Calculated properties

| compound | space group | theory | remark | result |
|---|---|---|---|---|
| ordered Al0.8Ga0.2N | No. 71 | r2SCAN meta-GGA | - | E_form -1.2 eV per atom |
| GaAl4P5 | R3m | PET-OMAD-S+D3(BJ) (machine-learned potential) | - | compression modulus 87 GPa |
| AgIn2Sb | No. 8 | HSE06 hybrid DFT | doubtful | avg. Fermi velocity vF 9.180 10⁵ m/s |
| V2Nb2CN3 | P4mm | DFT (PBEsol) | - | average DOS within approximately ±0.2 eV of the Fermi level 0.705 states/eV per atom |
| W3RhAl4 | No. 65 | PET-OMat-S (machine-learned potential) | - | lowest zone-center optical phonon frequency (negative if imaginary) 59.85 cm^-1 |
| B5P2As2Sb | No. 160 | TASK | - | orientationally averaged effective hole mass (harmonic average) 0.249 m_0 |
| Zr3InB | No. 221 | DFT-LDA | - | volume per atom 19 Å^3/atom |
| NaAgH3 | No. 139 | HSE06 hybrid DFT | - | C33 54.50 GPa; C44 22.90 GPa; Poisson's ratio νH in the Hill approximation 0.280; longitudinal acoustic velocity (polycrystalline average) 3.969 km s⁻¹; isotropic aggregate VS 2.195 km s⁻¹; Debye temperature ΘD from the average sound velocity 329.6 K |
| ordered Ta1.5Nb0.5VN3 | No. 174 | r²SCAN+SOC | - | E_form -1.2 eV per atom |
| Y4PdZn2Al | No. 166 | PET-OMat-S (machine-learned potential) | - | E_form -0.5 eV per atom |
| ordered GaSe0.5S0.5 | No. 160 | r²SCAN+D3(BJ) | - | calculated bandgap 1.6 eV |
| CoIr2Si6 | No. 164 | SCAN | - | average DOS within approximately ±0.2 eV of the Fermi level 0.317 states/eV per atom |
| AgBSnO4 | No. 82 | r²SCAN+rVV10 | doubtful: it includes the strain energy of another functional's geometry | E_form -1.7 eV per atom |
| AgGeSeS2 | No. 12 | optB88-vdW | - | E_form -0.2 eV per atom |
| CaCu2Zn2 | I4/mmm | r2SCAN meta-GGA | - | average DOS within approximately ±0.2 eV of the Fermi level 0.412 states/eV per atom |
| Y2AgC | No. 166 | AM05 | - | E_form -0.2 eV per atom |